[r2SCAN on r2SCAN+rVV10 geometries] bare (100)-oriented silicon surface with asymmetric dimers in a primitive (2×2) pattern, intact adsorbed HNMe2, 0.85 nm⁻² coverage: shift of the vacuum level by the adsorbate (relative to the adsorbate-free surface) = -1.04 eV
[r2SCAN on r2SCAN+rVV10 geometries] a-Al2O3 with F coverage of 7.2 nm⁻², reacted GaMe3 (split into C2H6Ga (on F) and CH3 (on Al)), 0.90 nm⁻² coverage (remark: one small patch, and a learned potential made the glass; the surface is metastable, as it has a lower form; other products may be lower): shift of the vacuum level by the adsorbate (relative to the adsorbate-free surface) = -1.34 eV
[r2SCAN on r2SCAN+rVV10 geometries] α-cristobalite SiO2(101) with 4.9 single silanols per nm², adsorbed product of the step O-Hf(C5H5)(NMe2)2* + NH3 → O-Hf(NH2)(NMe2)2* + CpH (earlier: HfCp(NMe2)3 binds at O-H and loses NMe2 as HNMe2), coverage 0.61 per nm² (remark: the product may have lower forms): shift of the vacuum level by the adsorbate (relative to the adsorbate-free surface) = -0.42 eV
[r2SCAN on r2SCAN+rVV10 geometries] clean (-111) face of HfO2 in the monoclinic phase, intact adsorbed acetylacetone (enol), 0.76 nm⁻² coverage (remark: at best metastable, as a reacted form is lower): shift of the vacuum level by the adsorbate (relative to the adsorbate-free surface) = -0.48 eV
[r2SCAN on r2SCAN+rVV10 geometries] bare a-InGaZnO4, intact adsorbed MgCp2, 0.86 nm⁻² coverage (remark: one small patch, and a learned potential made the glass; partly dissociated, with a bond stretched by over 18%; at best metastable, as a reacted form is lower): shift of the vacuum level by the adsorbate (relative to the adsorbate-free surface) = -0.56 eV